Simulation summary

According to SevenNet-0 (machine-learned potential), Mg3ZnSi2O8 (space group R-3m, rhombohedral) (+2.4% biaxial strain in the (0001) plane) has an elastic strain energy of 12.12 meV/atom and an average in-plane normal stress (+ tensile, − compressive) of 7.981 GPa. At the CHGNet 0.3.0 (machine-learned potential) level, LaLuO3 (space group P3m1, trigonal) (+2.25% shear strain between [0001] and [1-100]) shows an elastic strain energy of 1.267 meV/atom and a shear stress τ of 1.212 GPa. At the PBE+D3(BJ) level, tetragonal SiS2 (space group I-42d) (+0.75% biaxial strain in the (001) plane) shows an elastic strain energy of 0.174 meV/atom and an average in-plane normal stress (+ tensile, − compressive) of 0.177 GPa. At the PBEsol level, Y3Sc2InN6 (space group Cm) (+2% biaxial strain in the (001) plane, other dimensions held) shows an elastic strain energy of 13.24 meV/atom and an average in-plane normal stress (+ tensile, − compressive) of 7.998 GPa. According to PBE+D3(BJ), SnSSe (space group C2/m, monoclinic) (-1% uniaxial strain along [010]) has an elastic strain energy of 0.834 meV/atom and a stress along the uniaxial loading direction (positive for tension) of -1.047 GPa. At the GFN1-xTB (tight binding) level, Ga3PAs2 (space group Imm2) (-1.5% uniaxial strain along [001]) shows an elastic strain energy of 0.987 meV/atom and a stress along the uniaxial loading direction (positive for tension) of -0.885 GPa. At the GFN1-xTB (tight binding) level, zincblende SiGe (+1.5% biaxial strain in the (001) plane) shows an elastic strain energy of 3.636 meV/atom and an average in-plane normal stress (+ tensile, − compressive) of 1.636 GPa. At the MACE-MPA-0 (machine-learned potential) level, La2CoCuSb4 (space group P-4m2, tetragonal) (-1.5% biaxial strain in the (001) plane) shows an elastic strain energy of 4.090 meV/atom and an average in-plane normal stress (+ tensile, − compressive) of -1.760 GPa. According to PBEsol, MgZn5O6 (space group P3m1, trigonal) (+3% uniaxial strain along [1-100]) has an elastic strain energy of 3.881 meV/atom and a stress along the uniaxial loading direction (positive for tension) of 3.649 GPa. According to PBEsol, SrTiNi2Bi2 (space group R3m, rhombohedral) (+1.6% biaxial strain in the (0001) plane) has an elastic strain energy of 4.452 meV/atom and an average in-plane normal stress (+ tensile, − compressive) of 2.195 GPa. At the PET-OMat-S (machine-learned potential) level, spinel Ni3O4 (+3% biaxial strain in the (001) plane, other dimensions held) shows an elastic strain energy of 15.11 meV/atom and an average in-plane normal stress (+ tensile, − compressive) of 7.612 GPa. According to MACE-MPA-0 (machine-learned potential), a 2D slab of NbMoSe2Te2 (-3% biaxial strain in its plane) has an elastic strain energy of 16.91 meV/atom and a mean normal membrane stress (tension positive) of -2.680 N/m.